Simulation summary

hybrid DFT (HSE06) run on polar orthorhombic hafnium oxide in Pca2_1, F_O–Vac_Hf (remark: F_O–v_Hf(+1) can rearrange into a lower defect; the host may rearrange around F_O–v_Hf(+1); F_O–v_Hf can rearrange into a lower defect; v_Hf(0) can rearrange into a lower defect; the host may rearrange around v_Hf(0); v_Hf can rearrange into a lower defect) finished: association energy (energy cost of separating the pair) for Fermi level at the host's own trapped hole's level = 0.59 eV